Task: estimate the r²SCAN result for TiAl (P4/mmm) (L1_0 phase under (110) equibiaxial tension with the out-of-plane stress relaxed) (remark: past the first instability in r2SCAN).
Answer: strain normal to the plane (at 6% biaxial strain) -3.3 %, strain normal to the plane (at 8% biaxial strain) -4.1 %, strain normal to the plane (at 10% biaxial strain) -4.8 %, strain normal to the plane (at 12% biaxial strain) -5.5 %, strain normal to the plane (at 14% biaxial strain) -6.1 % and strain normal to the plane (at 16% biaxial strain) -6.8 %

Q: What does LAK on r2SCAN geometries give for an O atom (bonded to 1 In and 2 Ga; 3.49 Å from the defect) at an O vacancy (charge +2; the missing O was bonded to 1 In and 2 Ga; nearest metals In at 2.2 Å, Ga at 2.4 Å, Ga at 2.8 Å, In at 2.9 Å and In at 3.4 Å) in amorphous In-Ga oxide (In:Ga = 1:1) (remark: such values missed their lab check; a learned potential made the glass; includes a lasting rearrangement of the glass)?
A: The quadrupole coupling C_Q of ¹⁷O is 4.54 MHz.

Q: What does HSE give for the C–Ga complex (C_Si–Ga_Si) in 4H-SiC (4H polytype, charge 0, spin 1/2, on the hexagonal site of Si and the quasi-cubic site of Si, about Cs symmetry, nucleus: C with 1 C at 1.59 Å, 2 Si at 1.93 Å and 1 Ga at 2.20 Å, with the most spin)?
A: The principal ¹³C hyperfine value (smallest in size) is 7.42 MHz, the principal ¹³C hyperfine value (middle in size) is 9.04 MHz, the principal ¹³C hyperfine value (largest in size) is 132 MHz and the core-polarization part of the isotropic ¹³C hyperfine coupling is -48.7 MHz.

Task: estimate the r2SCAN+rVV10 result for wurtzite ZnO with Cd on 25% of the cation sites ((0001) film at -3% biaxial strain, one quasi-random Zn36Cd12O48 cell, single domain) (remark: not checked against measurements).
Answer: elastic constant C11 185 GPa, elastic constant C12 129 GPa, elastic constant C13 126 GPa, elastic constant C33 246 GPa and elastic constant C44 23 GPa

Q: What does r²SCAN give for Sn segregated to the Σ3 (112)[1-10] coherent twin STGB in body-centred cubic W (substitutional solute on the W site, 8.13 atoms nm⁻²)?
A: The shortest Sn-Sn distance is 2.74 Å, the shortest Sn-W distance is 2.82 Å, the Bader charge of the Sn solute is -0.08 e and the expansion normal to the boundary, relative to the clean one is 0.20 Å.

Task: estimate the PBEsol ΔSCF on HSE06 geometries result for an N atom (bonded to 2 Al at 1.83 to 1.99 Å and 2 Ga at 1.90 to 1.91 Å; 4.6 Å from the defect's centre; 1.3 Å into the Al0.25Ga0.75N from the interface at the N face (000-1) of Al0.25Ga0.75N) at an N vacancy (charge +1; 5.8 Å into the Al0.25Ga0.75N from the interface at the N face (000-1) of Al0.25Ga0.75N) in a stack of Si3N4 on polar-face Al0.25Ga0.75N (remark: atoms' shifts narrowly missed their lab check; one small model of the interface).
Answer: core-level N 1s binding-energy shift (relative to the mean line inside the Al0.25Ga0.75N without the defect) 0.04 eV, initial-state part of the N 1s shift (relative to the mean line inside the Al0.25Ga0.75N without the defect) -0.18 eV and final-state (screening) part of the N 1s shift (relative to the mean line inside the Al0.25Ga0.75N without the defect) 0.22 eV

Task: estimate the HSE result for V_As close to the interface of Al2O3 and As-terminated In0.5Ga0.5As(001) (depth 9.7 Å into In0.5Ga0.5As from interface 1 (top As-terminated In0.5Ga0.5As(001)/Al2O3 interface), bonded to 2 Ga and 2 In) (remark: one site in one model; one charge is only metastable; the defect moves or rebonds away from this site; not converged with the cell's size; this method missed its lab check).
Answer: transition level above valence band of In0.5Ga0.5As (-1/-3) 1.00 eV, transition level below conduction band of In0.5Ga0.5As (-1/-3) -0.48 eV, transition level above valence band of amorphous Al2O3 (-1/-3) 5.06 eV, transition level below conduction band of amorphous Al2O3 (-1/-3) 0.38 eV, transition level above valence band of In0.5Ga0.5As (-2/-3) 0.86 eV and transition level below conduction band of In0.5Ga0.5As (-2/-3) -0.34 eV

Task: estimate the r²SCAN result for a Zn atom (bonded to 3 O; to 4 O without the defect; 1.59 Å from the defect) at an O vacancy with one H 2.9 Å away (charge -1; as H on metal; the missing O was bonded to 4 Zn; the metals nearest to the vacant site are Zn at 1.5 Å, Zn at 1.6 Å, Zn at 1.8 Å, Zn at 2.3 Å and Zn at 3.2 Å) in amorphous In-Zn-O with In:Zn = 1:2 (remark: such values missed their lab check; a learned potential made the glass; it may ionize in a larger cell; metals trap two of the electrons, and in HSE06 such forms are almost never as stable as charge +1).
Answer: quadrupole coupling C_Q of ⁶⁷Zn -16.5 MHz and field-gradient asymmetry η 0.21

Task: estimate the r2SCAN+rVV10 result for a rearranged form of fluorinated hexagonal La2O3(0001), with F, after adsorbing 5.0 HF per nm² (1.20 nm² cell) (remark: a rebuilt layer, which a real surface needn't reach).
Answer: mean Bader charge (added F bonded to 2 La) -0.82 e and mean F-La bond length (added F bonded to 2 La) 2.424 Å

Task: estimate the r²SCAN result for Zn-site Fe in MgZnO2 (Pmc21) (ordered alloy).
Answer: unpaired electrons (charge +1) 5, unpaired electrons (charge 0) 4, local moment on the Fe atom (charge +1, in its PAW sphere) 4.02 μB and local moment on the Fe atom (charge 0, in its PAW sphere) 3.56 μB

Q: What does r²SCAN give for an O atom (bonded to 3 In and 1 Ga at 1.96 to 2.32 Å) in a-InGaZnO (In:Ga:Zn = 3:2:1) (sample 4, generated by quenching, no defect introduced) (remark: such values missed their lab check; a learned potential made the glass)?
A: The quadrupole coupling C_Q of ¹⁷O is 2.24 MHz and the field-gradient asymmetry η is 0.75.

Q: What does HSE06 ΔSCF on r2SCAN+rVV10 geometries give for a surface O atom (bonded to Ga, and to Al of the adsorbate; 0.1 Å below the adsorbate-free surface's top heavy atom) beside the adsorbed product of the step O-H* + AlMe3 → O-AlMe2* + CH4 on GaAs(110) with one OH adsorbed at each top-layer Ga site and one H at each top-layer As site (adsorption density 0.74 nm⁻²) (remark: its lab check passed, but had no case like this; the surface is metastable, as it has a lower form; the product may have lower forms)?
A: The core-level O 1s binding energy (from the vacuum level of the adsorbate-free surface, calibrated to one measured line) is 533.82 eV.